HISS gives Sr2FeCuO4 in C2/m (at 4.5 GPa) a calculated smallest valence-to-conduction band gap at the same k-point of 3.200 eV and a largest local magnetic moment (spin contribution) of 2.639 μ_B.
HSE06 gives InGa4AlAs6 in Pmm2 a calculated smallest valence-to-conduction band gap at the same k-point of 1.344 eV and a median optical transition energy of 4.922 eV.
r²SCAN predicts that MgTa2S4 (magnesium tantalum sulfide) in Imm2 (under 16 GPa) has a calculated smallest valence-to-conduction band gap at the same k-point of 0.628 eV.
rev-vdW-DF2 predicts that AlSeCl in Pmmn (at 1 GPa) has a calculated smallest valence-to-conduction band gap at the same k-point of 1.371 eV.
HSE06 predicts that CdHg3Te4 (cadmium mercury telluride) in I-42m (ε_biax = +1% in the (100) plane) has a calculated smallest valence-to-conduction band gap at the same k-point of 0.224 eV, a ΔE vs. the undeformed cell of 1.220 meV/atom and a mean biaxial stress (tension positive) of 0.498 GPa.
LDA predicts that Cs3SO4H in P-43m has a calculated smallest valence-to-conduction band gap at the same k-point of 2.734 eV.
HSE06 predicts that Ba4Bi2S in I4/mmm has a calculated smallest valence-to-conduction band gap at the same k-point of 0.977 eV.
HSE06 gives TiMoSnS6 (titanium molybdenum tin sulfide) in R3 a calculated smallest valence-to-conduction band gap at the same k-point of 0.614 eV.
HSE06 predicts that AcLaTl2Te3Se in C2/m (+0.5% biaxial strain in the (001) plane) has a calculated smallest valence-to-conduction band gap at the same k-point of 2.052 eV, a reciprocal of the direction-averaged inverse hole effective mass of 0.287 m_0, a ΔE vs. the undeformed cell of 0.287 meV/atom and a mean biaxial stress (tension positive) of 0.241 GPa.
HSE06 predicts that RbKH2S2O6 in P1 has a calculated smallest valence-to-conduction band gap at the same k-point of 6.520 eV.
HSE12s predicts that Pb5Sn2Se7 in Immm (Immm order with 43% unlike pairs) has a calculated smallest valence-to-conduction band gap at the same k-point of 0.257 eV.
GGA-PBEsol predicts that CsS3Cl in R3m has a calculated smallest valence-to-conduction band gap at the same k-point of 1.729 eV.
GW (G₀W₀@HSE06) gives HfAl2F8 (hafnium aluminum fluoride) in C2/m (ε_biax = +2% in the (010) plane, all other strains zero) a calculated smallest valence-to-conduction band gap at the same k-point of 6.729 eV.
revM11 gives rhombohedral bismuth(III) selenide in R-3m (-1.5% axial strain in the [1-100] direction) a calculated smallest valence-to-conduction band gap at the same k-point of 5.396 eV. As measured, unstrained Bi2Se3 (tetradymite, R-3m) has a band gap of 0.27 eV (298 K).
HSE06 gives intermetallic ZrRuCoAl in F-43m (remark: doubtful) a calculated smallest valence-to-conduction band gap at the same k-point of 0.726 eV.
HSE06+D3 predicts that sulphur dioxide (SO2) in Aea2 (+1% axial strain in the [010] direction) has a calculated smallest valence-to-conduction band gap at the same k-point of 5.157 eV, a reciprocal of the direction-averaged inverse hole effective mass of 2.072 m_0, a ΔE vs. the undeformed cell of 0.001 meV/atom and a uniaxial stress σ (positive in tension) of 0.169 GPa.
HSE06 predicts that Cs2HAuI6 in I4/mmm has a calculated smallest valence-to-conduction band gap at the same k-point of 1.699 eV.
r²SCAN gives In4AlPAs4 in Imm2 a calculated smallest valence-to-conduction band gap at the same k-point of 0.580 eV.
HLE16 predicts that CdZnSnO4 (cadmium zinc tin oxide) in P2/m has a calculated smallest valence-to-conduction band gap at the same k-point of 2.149 eV.
vdW-DF-cx predicts that MgHCl in P6_3/mmc (ε_biax = +2.25% in the (11-20) plane) has a calculated smallest valence-to-conduction band gap at the same k-point of 3.057 eV.
DD-r2SCANH predicts that CaPb3Ge2O8 in C2 (-1% axial strain in the [010] direction) has a calculated smallest valence-to-conduction band gap at the same k-point of 4.927 eV.
r2SCANh predicts that NaTaI6 in C2/m (-1% biaxial strain in the (010) plane) has a calculated smallest valence-to-conduction band gap at the same k-point of 1.861 eV.
HSE06 gives wurtzstannite copper cadmium germanium sulfide (-1.6% axial strain in the [001] direction) a calculated smallest valence-to-conduction band gap at the same k-point of 1.811 eV, a ΔE vs. the undeformed cell of 1.550 meV/atom and a uniaxial stress σ (positive in tension) of -1.816 GPa. Experimentally, unstrained Cu2CdGeS4 (orthorhombic, Pmn21) has a band gap of 2.05 eV.
HSE06 gives Hg3ZnSe4 in Amm2 (+0.5% biaxial strain in the (100) plane) a calculated smallest valence-to-conduction band gap at the same k-point of 0.265 eV.
GGA-PBEsol predicts that Al5PSb4 in R3m (ε_biax = +0.5% in the (0001) plane) has a calculated smallest valence-to-conduction band gap at the same k-point of 0.238 eV.
B3PW91 gives HfTiS4 (hafnium titanium sulfide) in I-4 a calculated smallest valence-to-conduction band gap at the same k-point of 3.240 eV.
LDA predicts that α-cadmium sulphate has a calculated smallest valence-to-conduction band gap at the same k-point of 3.416 eV.
HSE06+D3 predicts that niobium oxide dibromide (NbOBr2) in C2 has a calculated smallest valence-to-conduction band gap at the same k-point of 2.091 eV.
N12-SX predicts that InGeTe3 in P-31m (ε_biax = +0.5% in the (0001) plane) has a calculated smallest valence-to-conduction band gap at the same k-point of 1.310 eV.
HSE06+D3(BJ) gives CN6O in Pnma (under 3 GPa) a calculated smallest valence-to-conduction band gap at the same k-point of 4.637 eV and a median optical transition energy of 7.745 eV.
PBE0-1/3 gives Cu4ZrS4 in I-42m a calculated smallest valence-to-conduction band gap at the same k-point of 4.281 eV and a median optical transition energy of 7.088 eV.
HSE06 gives ilmenite-type calcium stannate ([0001], [1-100] shear strain component = +1.5%) a calculated smallest valence-to-conduction band gap at the same k-point of 5.102 eV, a ΔE vs. the undeformed cell of 0.555 meV/atom and a tangential stress of 0.883 GPa.